shorted thin-film capacitor of wurtzite-structured Al0.75Y0.25N(0001) with N-terminated TaN(111) as top and bottom electrodes, 8-cation-layer monodomain film, minority cations ordered in zigzag chains, sharp interfaces, NaCl-type TaN electrodes strained to the film lattice, layer index increasing in the direction of the polarization
functional: r2SCAN+rVV10
remark: not checked against measurements; the electrode is strained by up to 7.8%; an electrode reconstructed
layer-projected DOS at the Fermi energy, cation layer 7: 0.00025 per eV per cation
layer-projected DOS at the Fermi energy, cation layer 8: 0.0031 per eV per cation

a shorted capacitor of tetragonal (P4mm) BaTiO3 (001) between Pd(001) electrodes, 16 cation planes thick, ending in TiO2 below and BaO above, fcc Pd strained to fit the film, abrupt single-domain model, polarized toward the top interface, planes counted from the interface that the polarization points away from
functional: r2SCAN+rVV10
remark: not checked against measurements
layer-projected DOS at the Fermi energy, cation layer 7: 8.7e-06 per eV per cation
layer-projected DOS at the Fermi energy, cation layer 8: 1.2e-07 per eV per cation
layer-projected DOS at the Fermi energy, cation layer 9: 2e-06 per eV per cation
layer-projected DOS at the Fermi energy, cation layer 10: 4.2e-08 per eV per cation
layer-projected DOS at the Fermi energy, cation layer 11: 3.1e-05 per eV per cation
layer-projected DOS at the Fermi energy, cation layer 12: 1.8e-06 per eV per cation